Calculations on LaYCoAlO$_{6}$ (space group Pc) with TASK yield a theoretical excess of the least direct gap over the band gap in TASK of 0.00 eV.

With TASK, we obtain for KBaHfWO5N (space group Imm2) a theoretical excess of the least direct gap over the band gap in TASK of 0.00 eV.

With TASK, we obtain for Li3Ta6W2Ir8Al5Sn3 (space group R3m) a theoretical excess of the least direct gap over the band gap in TASK of 0.02 eV.

Calculations on SrAcAlTiO$_{6}$ (space group P4/nmm) with TASK yield a theoretical excess of the least direct gap over the band gap in TASK of 0.00 eV.

With TASK, we obtain for NdYB$_{2}$N$_{4}$ (space group P1) (remark: 4f levels left out) a theoretical excess of the least direct gap over the band gap in TASK of 0.04 eV.

Calculations on pyrite FeS2 (space group Pa-3) with TASK yield a theoretical excess of the least direct gap over the band gap in TASK of 0.08 eV.

With TASK, we obtain for LiBaGaN$_{2}$ (space group P2$_{1}$/c) a theoretical excess of the least direct gap over the band gap in TASK of 0.08 eV.

Calculations on NdB3C3 (space group Pm-3n) with TASK (remark: 4f levels left out) yield a theoretical excess of the least direct gap over the band gap in TASK of 1.28 eV.